* monoclinic SrPt2P3 (space group P2_1/c): DFT (r2SCAN) mean Bader charge (Sr) 1.53 e, mean Bader charge (Pt) -0.48 e, mean Bader charge (P) -0.19 e
* tetragonal TbOs2Si2 (space group I4/mmm): DFT (r2SCAN) mean Bader charge (Tb) 1.70 e, mean Bader charge (Os) -1.53 e, mean Bader charge (Si) 0.68 e
* orthorhombic Lu2PtSi (space group Amm2): DFT (r2SCAN) mean Bader charge (Lu) 1.65 e, mean Bader charge (Pt) -2.01 e, mean Bader charge (Si) -1.28 e
* tetragonal BaAu3Sn4 (space group P4/mmm): DFT (r2SCAN) mean Bader charge (Ba) 1.34 e, mean Bader charge (Au) -0.97 e, mean Bader charge (Sn) 0.39 e
* tetragonal La2MgZn4Ge3 (space group P-4m2): DFT (r2SCAN) mean Bader charge (La) 1.42 e, mean Bader charge (Mg) 1.45 e, mean Bader charge (Zn) -0.33 e, mean Bader charge (Ge) -0.99 e
* Ca2Au4Zn3Ge (space group P-4m2): DFT (r2SCAN) mean Bader charge (Ca) 1.48 e, mean Bader charge (Au) -1.00 e, mean Bader charge (Zn) 0.32 e, mean Bader charge (Ge) 0.06 e
* monoclinic RbCO2F (space group P2_1/m): DFT (r2SCAN) mean Bader charge (Rb) 0.92 e, mean Bader charge (C) 2.35 e, mean Bader charge (O) -1.30 e, mean Bader charge (F) -0.67 e
* Rb2OsCl4F2 (space group I4/mmm): r2SCAN+rVV10 mean Bader charge (Rb) 0.88 e, mean Bader charge (Os) 1.82 e, mean Bader charge (Cl) -0.57 e, mean Bader charge (F) -0.65 e
* monoclinic C14H8F12FeP2 (space group C2/c): r2SCAN+rVV10 mean Bader charge (Fe) 0.84 e, mean Bader charge (C) 0.22 e, mean Bader charge (P) 1.67 e, mean Bader charge (H) 0.11 e, mean Bader charge (F) -0.67 e
* monoclinic AlWO4 (space group C2/m): r2SCAN+U mean Bader charge (Al) 2.60 e, mean Bader charge (W) 2.83 e, mean Bader charge (O) -1.36 e
* La2PdO5 (space group I4/m): DFT (r2SCAN) mean Bader charge (La) 2.19 e, mean Bader charge (Pd) 1.20 e, mean Bader charge (O) -1.11 e
* Zr5Zn3 (space group Cmmm): DFT (r2SCAN) mean Bader charge (Zr) 0.71 e, mean Bader charge (Zn) -1.18 e
* orthorhombic La4Ga3Ge (space group Pmm2): DFT (r2SCAN) mean Bader charge (La) 1.25 e, mean Bader charge (Ga) -1.18 e, mean Bader charge (Ge) -1.47 e
* C6H12N2O7Te (space group P-1): r2SCAN+rVV10 mean Bader charge (C) 0.43 e, mean Bader charge (H) 0.44 e, mean Bader charge (O) -1.25 e, mean Bader charge (N) -1.33 e, mean Bader charge (Te) 3.50 e
* orthorhombic Rb2Rh3S4 (space group Fmmm): DFT (r2SCAN) mean Bader charge (Rb) 0.82 e, mean Bader charge (Rh) 0.32 e, mean Bader charge (S) -0.65 e
* monoclinic Ca2TiIrO6 (space group P2_1/c): DFT (r2SCAN) mean Bader charge (Ca) 1.61 e, mean Bader charge (Ti) 2.30 e, mean Bader charge (Ir) 1.79 e, mean Bader charge (O) -1.22 e
* C4H6N2O6 (space group P-1): r2SCAN+rVV10 mean Bader charge (C) 1.58 e, mean Bader charge (H) 0.60 e, mean Bader charge (O) -1.21 e, mean Bader charge (N) -1.34 e
* monoclinic C13H14Cl2N4OZn (space group P2/c): r2SCAN+rVV10 mean Bader charge (Zn) 1.20 e, mean Bader charge (C) 0.37 e, mean Bader charge (O) -1.30 e, mean Bader charge (N) -1.34 e, mean Bader charge (H) 0.14 e, mean Bader charge (Cl) -0.68 e
* cubic Rb2LiPuCl6 (space group Fm-3m): r2SCAN+U mean Bader charge (Rb) 0.90 e, mean Bader charge (Li) 0.92 e, mean Bader charge (Pu) 2.03 e, mean Bader charge (Cl) -0.79 e
* orthorhombic CsTlAgCl4 (space group Cmcm): r2SCAN+rVV10 mean Bader charge (Cs) 0.86 e, mean Bader charge (Tl) 0.79 e, mean Bader charge (Ag) 0.83 e, mean Bader charge (Cl) -0.62 e
* monoclinic Sc4W2Sn3C3 (space group C2/c): DFT (r2SCAN) mean Bader charge (Sc) 1.58 e, mean Bader charge (W) 0.90 e, mean Bader charge (Sn) -0.79 e, mean Bader charge (C) -1.91 e
* tetragonal Nb5GaB2 (space group I4/mcm): DFT (r2SCAN) mean Bader charge (Nb) 0.82 e, mean Bader charge (Ga) -1.30 e, mean Bader charge (B) -1.39 e
* tetragonal Cu2ZnSnS4 (space group P-42c): DFT (r2SCAN) mean Bader charge (Cu) 0.54 e, mean Bader charge (Zn) 0.95 e, mean Bader charge (Sn) 1.53 e, mean Bader charge (S) -0.89 e
* tetragonal TaNi6Zn (space group P4/mmm): DFT (r2SCAN) mean Bader charge (Ta) 1.37 e, mean Bader charge (Ni) -0.28 e, mean Bader charge (Zn) 0.31 e
* monoclinic Ag2Au4Zn3 (space group C2/m): DFT (r2SCAN) mean Bader charge (Ag) 0.08 e, mean Bader charge (Au) -0.45 e, mean Bader charge (Zn) 0.55 e
* DyMg (space group Pm-3m): DFT (r2SCAN) mean Bader charge (Dy) 0.68 e, mean Bader charge (Mg) -0.68 e
* Y3Ir2PtSn3 (space group P-62m): DFT (r2SCAN) mean Bader charge (Y) 1.72 e, mean Bader charge (Ir) -1.88 e, mean Bader charge (Pt) -1.58 e, mean Bader charge (Sn) 0.06 e
* monoclinic Zr2Ti3Ga4 (space group P2_1/c): DFT (r2SCAN) mean Bader charge (Zr) 1.36 e, mean Bader charge (Ti) 1.16 e, mean Bader charge (Ga) -1.55 e
* BaNbRuAs2 (space group I-4m2): DFT (r2SCAN) mean Bader charge (Ba) 1.33 e, mean Bader charge (Nb) 1.26 e, mean Bader charge (Ru) -0.45 e, mean Bader charge (As) -1.07 e
* tetragonal LiAlTe2 (space group I-42d): r2SCAN+rVV10 mean Bader charge (Li) 0.88 e, mean Bader charge (Al) 2.02 e, mean Bader charge (Te) -1.45 e
* rhombohedral NdZnPO (space group R-3m): DFT (r2SCAN) mean Bader charge (Nd) 2.06 e, mean Bader charge (Zn) 0.66 e, mean Bader charge (P) -1.31 e, mean Bader charge (O) -1.41 e
* orthorhombic Bi2GeS4 (space group Pnma): r2SCAN+rVV10 mean Bader charge (Bi) 1.35 e, mean Bader charge (Ge) 0.91 e, mean Bader charge (S) -0.90 e